| compound | space group | system | functional | remark | energy of substitution [eV] |
|---|---|---|---|---|---|
| thortveitite-type In2Ge2O7 | C2/m | Ag substituting for In, 1 in 6 | LDA | doubtful: it includes the strain energy of another functional's geometry | 5.13 |
| InZr4N3 | P6_3/mmc | O(N) (site 2 of 2), site fraction 1/18 | SevenNet-0 (machine-learned potential) | - | -0.90 |